DFT results

According to MACE-MPA-0 (machine-learned potential), a neutral vacancy on the Sc sublattice (site 3 of 5) in HfSc14Mg (space group P4/mmm) (32 atoms per supercell, pure elements as reference) has an E_f of 1.69 eV.
According to GGA-PBEsol, a neutral vacancy on the Se sublattice (2-fold site) in Al2Se3 (space group I41md) (aluminum-rich, 30 atoms/cell) has an E_f of 1.66 eV.
According to LDA, a neutral Mn-on-Si antisite in Mn4YSi2 (space group Cmmm) (28 atoms per supercell, pure elements as reference) (remark: doubtful: it includes the strain energy of another functional's geometry) has an E_f of 2.52 eV.
At the MACE-MPA-0 (machine-learned potential) level, a neutral vacancy on the Sb sublattice in Ga2AsSb (space group P21) (32 atoms per supercell, pure elements as reference) shows an E_f of 0.43 eV.
At the SevenNet-l3i5 (machine-learned potential) level, a neutral Ni-on-As antisite in NiRb2As2 (space group Cmcm) (30 atoms per supercell, pure elements as reference) shows an E_f of 2.10 eV.
According to r²SCAN, a neutral vacancy on the Si sublattice (site 3 of 5) in GeSi5 (space group P63mc) (germanium-rich, 48 atoms/cell) (remark: doubtful: the cell, or its vacuum, may be too small for this result) has an E_f of 2.94 eV.
At the MACE-MPA-0 (machine-learned potential) level, a neutral Al-on-Zr antisite in Al4Ta2Zr (space group I4/mmm) (28 atoms per supercell, pure elements as reference) shows an E_f of 2.39 eV.
At the r2SCAN+rVV10 level, a neutral Bi vacancy in YCu2Bi2Te2O4 (space group I4/mmm) (33-atom cell, from the pure elements) (remark: doubtful: it includes the strain energy of another functional's geometry) shows an E_f of 5.07 eV.
At the HSE level, a neutral Mg interstitial in BaMg11Zn (space group C2/m) (52-atom cell, from the pure elements) (remark: doubtful: it includes the strain energy of another functional's geometry) shows an E_f of 1.18 eV.
According to r2SCAN+D3(BJ), a neutral vacancy on the Hf sublattice (next to 3 Se and 3 Te) in Hf4Se5Te3 (space group Pm) (24 atoms per supercell, pure elements as reference) has an E_f of 6.18 eV.
At the r²SCAN level, a neutral vacancy on the Te sublattice (site 2 of 5) in Zn4Hg2SeTe5 (space group P3m1) (48 atoms per supercell, pure elements as reference) shows an E_f of 1.56 eV.
According to vdW-DF2, a neutral vacancy on the Sb sublattice (site 2 of 5) in Al2In3Sb5 (space group Cm) (30 atoms per supercell, pure elements as reference) (remark: doubtful: it includes the strain energy of another functional's geometry) has an E_f of 0.42 eV.
According to MACE-MPA-0 (machine-learned potential), a neutral I-on-Te antisite (site 3 of 7) in As5Te7I (space group P1) (26 atoms per supercell, pure elements as reference) (remark: doubtful: it includes the strain energy of another functional's geometry) has an E_f of 0.07 eV.
According to LDA, a neutral In interstitial in Zr4InN3 (space group P63/mmc) (48-atom cell, from the pure elements) (remark: doubtful: it includes the strain energy of another functional's geometry) has an E_f of 3.15 eV.
At the HSE level, a neutral Li interstitial defect in NbSi4C5 (space group P3m1) (70 atoms per supercell, pure elements as reference) (remark: doubtful: it includes the strain energy of another functional's geometry) shows an E_f of 0.39 eV.
At the r2SCAN+SOC level, a neutral vacancy on the S sublattice (6-fold site) in Sn2BaCs2S4 (space group C2/m) (27 atoms per supercell, pure elements as reference) (remark: doubtful: it includes the strain energy of another functional's geometry) shows an E_f of 2.33 eV.
According to GGA-PBEsol, a neutral vacancy on the Hf sublattice (site 2 of 2) in Hf4MgS8 (space group C2/m) (26 atoms per supercell, pure elements as reference) has an E_f of 3.96 eV.
According to SG4, a neutral C vacancy (site 3 of 4) in Ta6MoC7 (space group C2/m) (42-atom cell, from the pure elements) (remark: doubtful: it includes the strain energy of another functional's geometry) has an E_f of 0.31 eV.
According to PET-OMat-S (machine-learned potential), a neutral Pt vacancy (site 2 of 3) in Sr2CaPt7Si2 (space group C2/m) (36-atom cell, from the pure elements) has an E_f of 2.06 eV.
According to r²SCAN, a neutral Fe-on-Si antisite (next to 1 Fe and 2 Si) in Hf3Fe2Si4 (space group C2/m) (36 atoms per supercell, pure elements as reference) (remark: doubtful: it includes the strain energy of another functional's geometry) has an E_f of 0.78 eV.
At the optB88-vdW level, a neutral H interstitial defect in AlCa3Na3Sb4 (space group P63mc) (44 atoms per supercell, pure elements as reference) (remark: doubtful: it includes the strain energy of another functional's geometry) shows an E_f of 0.87 eV.
At the revTPSS level, a neutral Mo-on-Ir antisite in IrMoSi (space group Pnma) (24 atoms per supercell, pure elements as reference) (remark: doubtful: it includes the strain energy of another functional's geometry) shows an E_f of 1.50 eV.
According to GGA-PBEsol, a neutral vacancy on the Au sublattice in ZnAu2Pt (space group P4/mmm) (32 atoms per supercell, pure elements as reference) has an E_f of 1.01 eV.
According to r²SCAN, a neutral vacancy on the Zn sublattice in Zn4NbTi (space group F-43m) (24 atoms per supercell, pure elements as reference) has an E_f of 1.87 eV.
At the GGA-PBEsol level, a neutral vacancy on the Na sublattice in InNaK2Br4 (space group P2/m) (32 atoms per supercell, pure elements as reference) shows an E_f of 2.90 eV.
According to BLYP, a neutral Ag-on-La antisite (site 2 of 2) in AgLa5S8 (space group I-4) (28 atoms per supercell, pure elements as reference) (remark: doubtful: it includes the strain energy of another functional's geometry) has an E_f of 6.34 eV.
At the PET-OMAD-S (machine-learned potential) level, a neutral vacancy on the Ta sublattice (next to 1 Nb, 8 Ru, 4 Ta and 1 Ti) in Ru6Nb3Ta2Ti (space group I4mm) (24 atoms per supercell, pure elements as reference) shows an E_f of 1.81 eV.
According to rMS-RPBEl, the neutral Bi self-interstitial in Bi4Hf5 (space group I4/m) (bismuth-rich, 27 atoms/cell) (remark: doubtful: it includes the strain energy of another functional's geometry) has an E_f of 2.14 eV.
At the GGA-PBEsol level, a neutral Mg-on-Ni antisite in NiMg (space group P63/mmc) (nickel-rich, 36 atoms/cell) shows an E_f of 1.00 eV.
According to GGA-PBEsol, a neutral Bi vacancy (site 1 of 3) in La2RhAgBi4 (space group P-4m2) (32-atom cell, from the pure elements) (remark: doubtful: the cell's symmetry or starting geometry may have kept it from a lower structure) has an E_f of 1.26 eV.
According to MS1, a neutral O interstitial defect in In4ScY3N8 (space group Cm) (32 atoms per supercell, pure elements as reference) (remark: doubtful: it includes the strain energy of another functional's geometry) has an E_f of 0.05 eV.
At the optB88-vdW level, a neutral vacancy on the Ga sublattice in GaY3N (space group Pm-3m) (40 atoms per supercell, pure elements as reference) (remark: doubtful: it includes the strain energy of another functional's geometry) shows an E_f of 4.36 eV.